Computed values

When an isolated slab with 6 metal-atom layers built from bulk ferroelectric Pca21 ZrO2 in the (100) orientation (polarization along c, 1×2 supercell of 51 Å², unpassivated, 1 Ta on Zr sites and 1 N on O sites, dopants in the first subsurface cation layer) is calculated with one-shot HSE06 on r2SCAN+rVV10 orbitals and geometries (remark: the same calculation in r2SCAN+rVV10 missed its lab check; the doped film is only metastable; the doped film is only metastable with the dopants in the middle), the segregation energy relative to the film centre, negative if favourable is -0.144 eV per Ta.